Calculated properties

| Compound | Space group | Theory | Heat of formation [eV atom⁻¹] |
|---|---|---|---|
| MgSiNi3 | Pm-3m | revTPSS | 0.1 |